Computed values

When an isolated [0001] nanowire with a diameter of 1 nm, made of hexagonal TaSi2 in P6222, No. 180 (36 atoms per repeat, as Ta12Si24) is calculated with DFT (r2SCAN) (remark: this method missed its lab check on elements' work functions; partly reconstructed from the ideal cut), the electron work function is 4.53 eV. When an adlayer of atomic Zr on Al-terminated D023-ZrAl3(110) (1.47 nm² cell) is calculated with rev-vdW-DF2 (remark: lies above a mixture of thinner and denser layers in rev-vdW-DF2), the eΦ at an adsorbate coverage of 2.7 per nm² is 3.50 eV, the mean net charge per adsorbate from Bader analysis, coverage 2.7 per nm² is 0.45 e, the eΦ at an adsorbate coverage of 4.1 per nm² is 3.54 eV, the mean net charge per adsorbate from Bader analysis, coverage 4.1 per nm² is 0.41 e, the eΦ at an adsorbate coverage of 5.4 per nm² is 3.59 eV and the mean net charge per adsorbate from Bader analysis, coverage 5.4 per nm² is 0.38 e. We ran DFT (r2SCAN) on an isolated [100] nanowire with a diameter of 0.8 nm, made of tetragonal W2N in I41/amd, No. 141 (18 atoms per repeat, as W12N6) (remark: this method missed its lab check on elements' work functions; partly reconstructed from the ideal cut) and found that its electron work function is 4.13 eV. When N/Ir(100) adlayer system with atomic N (1.19 nm² cell) is calculated with rev-vdW-DF2 (remark: the surface itself rearranges), the eΦ at an adsorbate coverage of 8.4 per nm² is 5.80 eV, the mean net charge per adsorbate from Bader analysis, coverage 8.4 per nm² is -0.76 e, the eΦ at an adsorbate coverage of 10.1 per nm² is 5.87 eV, the mean net charge per adsorbate from Bader analysis, coverage 10.1 per nm² is -0.73 e, the eΦ at an adsorbate coverage of 11.8 per nm² is 6.06 eV and the mean net charge per adsorbate from Bader analysis, coverage 11.8 per nm² is -0.71 e. We ran PBEsol on rescaled r2SCAN geometries on a free-standing (110) nanofilm (thickness 2.29 nm) of cubic PtAl2 in Fm-3m, No. 225 (11 atomic layers) (remark: this method missed its lab check on elements' work functions) and found that its electron work function is 4.58 eV. When an isolated [0001] nanowire with a diameter of 0.42 nm, made of trigonal Ni2Al3 in P-3m1, No. 164 (5 atoms per repeat, as Al3Ni2) is calculated with PBEsol on rescaled r2SCAN geometries (remark: this method missed its lab check on elements' work functions; run without spin, though it may be magnetic), the electron work function is 4.05 eV. When a free-standing (110) nanofilm (thickness 1.14 nm) of cubic Cu in Fm-3m, No. 225 (9 atomic layers, with 5.5 N atoms/nm² adsorbed in an ordered layer on the top face) is calculated with RPBE on rescaled r2SCAN geometries (remark: this method missed its lab check on elements' work functions), the electron work function W, mean of the top and bottom sides is 4.47 eV. We ran RPBE//r2SCAN+rVV10 on S/ZrN(100) with 7.2 S atoms nm⁻² adsorbed on the originally clean surface (0.84 nm² cell) (remark: a rebuilt layer, which a real surface needn't reach; the slab may be too thin) and found that its electronic work function is 5.15 eV and its shift in work function (ΔΦ) caused by the surface modification is 3.03 eV. We ran r2SCAN+rVV10 on bare Rh(100) following sulfur adsorption, 10.5 × 10¹⁴ cm⁻² S added (1.15 nm² cell) (remark: a rebuilt layer, which a real surface needn't reach; its electronic state is in doubt; r2SCAN+rVV10's magnetism here may be an artefact; this method missed its lab check on level shifts) and found that its electronic work function is 5.42 eV and its shift in work function (ΔΦ) caused by the surface modification is 0.22 eV. We ran RPBE//r2SCAN+rVV10 on initially bare Co(0001), after adsorbing 1.6 H per nm² (0.63 nm² cell) (remark: its electronic state is in doubt; r2SCAN+rVV10 missed its lab check on level shifts) and found that its electronic work function is 4.82 eV and its shift in work function (ΔΦ) caused by the surface modification is -0.01 eV. When a CH3CH(CH2)CH3 overlayer on the Al/Cu-terminated η2-CuAl(001) surface, indexed with b < c < a (1.23 nm² cell) is calculated with rev-vdW-DF2, the eΦ at an adsorbate coverage of 0.8 per nm² is 4.05 eV, the mean net charge per adsorbate from Bader analysis, coverage 0.8 per nm² is -0.75 e, the eΦ at an adsorbate coverage of 1.6 per nm² is 4.06 eV, the mean net charge per adsorbate from Bader analysis, coverage 1.6 per nm² is -0.75 e, the eΦ at an adsorbate coverage of 2.4 per nm² is 4.04 eV and the mean net charge per adsorbate from Bader analysis, coverage 2.4 per nm² is -0.74 e. When an isolated [001] nanowire with a diameter of 0.77 nm, made of tetragonal Pt2Si in I4/mmm, No. 139 (18 atoms per repeat, as Pt12Si6) is calculated with RPBE on rescaled r2SCAN geometries (remark: this method missed its lab check on elements' work functions; run without spin, though it may be magnetic), the electron work function is 4.74 eV. When a free-standing (11-20) nanofilm (thickness 1.48 nm) of trigonal Pd2Al3 in P-3m1, No. 164 (7 atomic layers) is calculated with RPBE on rescaled r2SCAN geometries (remark: this method missed its lab check on elements' work functions), the electron work function is 4.57 eV. We ran DFT (r2SCAN) on an isolated [100] nanowire with a diameter of 1.3 nm, made of orthorhombic HfSi2 in Cmcm, No. 63 (30 atoms per repeat, as Hf10Si20) (remark: this method missed its lab check on elements' work functions; partly reconstructed from the ideal cut) and found that its electron work function is 4.36 eV. When a free-standing (111) nanofilm (thickness 1.19 nm) of cubic Ag in Fm-3m, No. 225 (5 atomic layers, with 6.9 F atoms/nm² adsorbed in an ordered layer on the top face) is calculated with DFT (r2SCAN) (remark: this method missed its lab check on elements' work functions), the electron work function W, mean of the top and bottom sides is 5.51 eV.